DFT results

Compound & Space group & Case & Method & Remark & Result \\
\hline
amorphous InGaZnO4 generated with a cooling rate of 270 K/ps & - & O atom (bonded to 4 In at 2.07 to 2.41 Å), pristine, quenched model 7 & LAK on r2SCAN geometries & such values missed their lab check; a learned potential made the glass & ¹⁷O quadrupolar coupling constant C_Q -2.81 MHz \\
In2O3 in the amorphous state & - & O atom (neighbours In at 2.08 Å (which has 5 O), In at 2.18 Å (6 O), In at 2.20 Å (5 O)), quenched sample no. 1, free of defects, convolved with a 1 eV broadening function, energies calibrated on the observed peak of ZnO & r2SCAN with a full core hole & such values missed their lab check; a learned potential made the glass & rising-edge energy at 0.25 Mb in the O K-edge absorption spectrum 531.30 eV; O K-edge absorption centroid position in the 528–548 eV window 538.12 eV; O K-edge XAS peak position (1st of 2 peaks) 533.1 eV; O K-edge absorption peak energy (2nd of 2 peaks) 538.5 eV \\
diamond-cubic Ge & Fd-3m & Ti migration by the interstitial mechanism, path: the lowest for long-range travel, charge +1 & DFT (PBEsol) & - & migration barrier Em 1.10 eV \\
Si dangling-bond defect (nearest neighbors: two O, one Si) near the Si0.75Ge0.25(110)/SiO2 interface with the Si0.75Ge0.25 epitaxially strained to Si & - & 1.4 Å into the amorphous SiO2 from interface 1, total charge 0, reaction: Si• + H2O → Si-OH + H & HSE06 + transition-state theory with a kT/h prefactor & one path at one site in one model; the released atom ends up bonded, not free; an end point may not be fully relaxed; more than one step, with one saddle converged; not checked against measurements & decadic logarithm of the ZPVE-corrected rate constant of the reverse reaction in s⁻¹ at 125 °C 0.2; decadic logarithm of the ZPVE-corrected rate constant of the reverse reaction in s⁻¹ at 400 °C 5.6 \\